## BeAl2SiN4 (I-42m)
DFT (PBEsol) results
compression modulus: 211 GPa

## ordered ZrAgAl0.25Ga0.75 (Imm2)
SevenNet-l3i5 (machine-learned potential) results
compression modulus: 108 GPa